Calculated properties

compound; symmetry; system; method; surface energy γ [J m⁻²]
MgTe; P63mc; (10-10)-oriented surface, 12.0 Å film; PBE; 0.37
Ni2AuAlSb2; R3m; (11-20)-oriented surface, 4.2 Å film; PBEsol; 1.04